DFT results

Task: estimate the PBEsol result for cubic BaSrSbVO6 (F-43m).
Answer: largest spin moment on one atom 1.778 μB

Task: estimate the PBE result for the (11-20) surface of CrSi (P63/mmc) (4.2 Å film).
Answer: largest spin moment on one atom 2.090 μB